Task: estimate the ωB97M-V/SMD//B3LYP-D4 result for TS2 for the aqueous H2O2 oxidation of the Ge-Si bond in the Ge(SiH3)(OH)2-SiH3 cluster model of SiGe (no further explicit waters, etchant at 1 mol/L, multistep oxidation; at this point: Si-O forms and Ge-O breaks).
Answer: Wiberg bond index of the Ge–Si bond to the leaving group 0.92, IAO charge on the central Ge atom 0.80 e and charge of the departing Si atom in the intrinsic atomic orbital basis 0.53 e